DFT-HSE06 gives ZnSe [P63mc] (-2.4% [11-20] uniaxial strain, lateral dimensions fixed) a calculated energy band gap of 2.53 eV. Experimentally, unstrained ZnSe (sphalerite, F-43m) has a band gap of 2.58 eV (at Γ). WC predicts that MnRu4Pb3 [I4/mmm] has a density of electronic states g(E) within roughly 0.4 eV on either side of the Fermi level of 0.636 states/eV per atom and a largest local spin magnetic moment μ_spin of 3.395 μ_B.